Computed values

KLi2VS4 in Ama2; r2SCAN+rVV10; K-site Vzz: -1.04 ×10²¹ V/m²; asymmetry parameter of the electric field gradient at K: 0.99; magnitude of the K quadrupole coupling constant: 1.51 MHz; highest zero-field quadrupole resonance frequency of the K nuclei: 0.869 MHz; V-site Vzz: -1.32 ×10²¹ V/m²; asymmetry parameter of the electric field gradient at V: 0.80
Rb3AcNb2O8 in P-3m1; DFT-r2SCAN; Ac-site Vzz: -21.1 ×10²¹ V/m²; asymmetry parameter of the electric field gradient at Ac: 0.00; Nb-site Vzz: -4.31 ×10²¹ V/m²; asymmetry parameter of the electric field gradient at Nb: 0.00; magnitude of the Nb quadrupole coupling constant: 33.4 MHz; highest zero-field quadrupole resonance frequency of the Nb nuclei: 5.56 MHz
Mn5Pd6Ge in C2/m; DFT-r2SCAN; Ge-site Vzz: -0.87 ×10²¹ V/m²; asymmetry parameter of the electric field gradient at Ge: 0.43; magnitude of the Ge quadrupole coupling constant: 4.13 MHz; highest zero-field quadrupole resonance frequency of the Ge nuclei: 0.678 MHz
NaCuHfTe2S in Cmcm; DFT-r2SCAN; Na-site Vzz: -0.28 ×10²¹ V/m²; asymmetry parameter of the electric field gradient at Na: 0.62; magnitude of the Na quadrupole coupling constant: 0.711 MHz; highest zero-field quadrupole resonance frequency of the Na nuclei: 0.378 MHz; Cu-site Vzz: 2.61 ×10²¹ V/m²; asymmetry parameter of the electric field gradient at Cu: 0.86
Mn5PdPt6 in Immm; DFT-r2SCAN; Pd-site Vzz: -2.46 ×10²¹ V/m²; asymmetry parameter of the electric field gradient at Pd: 0.12; magnitude of the Pd quadrupole coupling constant: 39.2 MHz; highest zero-field quadrupole resonance frequency of the Pd nuclei: 11.7 MHz
HfRhCu in Cmcm; DFT-r2SCAN; Hf-site Vzz: 12.3 ×10²¹ V/m²; asymmetry parameter of the electric field gradient at Hf: 0.16; magnitude of the Hf quadrupole coupling constant: 1004 MHz; highest zero-field quadrupole resonance frequency of the Hf nuclei: 215 MHz; Rh-site Vzz: -5.07 ×10²¹ V/m²; asymmetry parameter of the electric field gradient at Rh: 0.22
La5PdBi2 in Pnma; r2SCAN+rVV10; Pd-site Vzz: 7.60 ×10²¹ V/m²; asymmetry parameter of the electric field gradient at Pd: 0.81; magnitude of the Pd quadrupole coupling constant: 121 MHz; highest zero-field quadrupole resonance frequency of the Pd nuclei: 33.1 MHz; Bi-site Vzz: -14.3 ×10²¹ V/m²; asymmetry parameter of the electric field gradient at Bi: 0.22
KCaBiBr6 in P-31c; r2SCAN+rVV10; Br-site Vzz: 19.5 ×10²¹ V/m²; asymmetry parameter of the electric field gradient at Br: 0.51; magnitude of the Br quadrupole coupling constant: 146 MHz; highest zero-field quadrupole resonance frequency of the Br nuclei: 76.0 MHz
ZnSnGe2O6 in C2/c; DFT-r2SCAN; Zn-site Vzz: 10.6 ×10²¹ V/m²; asymmetry parameter of the electric field gradient at Zn: 0.64; magnitude of the Zn quadrupole coupling constant: 31.4 MHz; highest zero-field quadrupole resonance frequency of the Zn nuclei: 8.81 MHz; Sn-site Vzz: -22.4 ×10²¹ V/m²; asymmetry parameter of the electric field gradient at Sn: 0.45
Sr2PtAlO6 in P-1; DFT-r2SCAN; Sr-site Vzz: -0.71 ×10²¹ V/m²; asymmetry parameter of the electric field gradient at Sr: 0.62; magnitude of the Sr quadrupole coupling constant: 5.25 MHz; highest zero-field quadrupole resonance frequency of the Sr nuclei: 0.848 MHz; Al-site Vzz: -0.10 ×10²¹ V/m²; asymmetry parameter of the electric field gradient at Al: 0.82
Sr2AuZnN in P21/m; DFT-r2SCAN; Zn-site Vzz: -15.3 ×10²¹ V/m²; asymmetry parameter of the electric field gradient at Zn: 0.38; magnitude of the Zn quadrupole coupling constant: 45.1 MHz; highest zero-field quadrupole resonance frequency of the Zn nuclei: 13.2 MHz; N-site Vzz: 2.23 ×10²¹ V/m²; asymmetry parameter of the electric field gradient at N: 0.11
CsGa(SeO4)2 in P-3; DFT-r2SCAN; Cs-site Vzz: 5.91 ×10²¹ V/m²; asymmetry parameter of the electric field gradient at Cs: 0.00; magnitude of the Cs quadrupole coupling constant: 0.490 MHz; highest zero-field quadrupole resonance frequency of the Cs nuclei: 0.105 MHz; Ga-site Vzz: -0.42 ×10²¹ V/m²; asymmetry parameter of the electric field gradient at Ga: 0.00
GaMo4Te4S4 in F-43m; DFT-r2SCAN; Ga-site Vzz: 0.62 ×10²¹ V/m²; asymmetry parameter of the electric field gradient at Ga: 0.31; magnitude of the Ga quadrupole coupling constant: 2.58 MHz; highest zero-field quadrupole resonance frequency of the Ga nuclei: 1.31 MHz; Mo-site Vzz: -3.21 ×10²¹ V/m²; asymmetry parameter of the electric field gradient at Mo: 0.59
NaLi2VS4 in I-42m; DFT-r2SCAN; Na-site Vzz: 0.84 ×10²¹ V/m²; asymmetry parameter of the electric field gradient at Na: 0.00; magnitude of the Na quadrupole coupling constant: 2.12 MHz; highest zero-field quadrupole resonance frequency of the Na nuclei: 1.06 MHz; Li-site Vzz: 0.064 ×10²¹ V/m²; asymmetry parameter of the electric field gradient at Li: 0.00
FeCo5Al4 in P4/mmm; DFT-r2SCAN; Fe-site Vzz: 0.72 ×10²¹ V/m²; asymmetry parameter of the electric field gradient at Fe: 0.00
BaMnCl5 in Cc; r2SCAN+U+rVV10; Ba-site Vzz: 4.00 ×10²¹ V/m²; asymmetry parameter of the electric field gradient at Ba: 0.15; magnitude of the Ba quadrupole coupling constant: 22.8 MHz; highest zero-field quadrupole resonance frequency of the Ba nuclei: 11.5 MHz; Mn-site Vzz: 1.18 ×10²¹ V/m²; asymmetry parameter of the electric field gradient at Mn: 0.74